Simulation summary

We ran r²SCAN+SOC on CsK2TlCl4 (P2/m) (+1.6% biaxial strain in the (001) plane) and found that its energy difference ΔE with respect to the unstrained lattice is 1.076 meV/atom and its average in-plane normal stress (+ tensile, − compressive) is 0.309 GPa.
We ran PET-OMat-S (machine-learned potential) on Os3As2 (P-3m1, trigonal) ([0001]–[11-20] shear strain: +1.5%) and found that its energy difference ΔE with respect to the unstrained lattice is 0.755 meV/atom and its shearing stress is 1.020 GPa.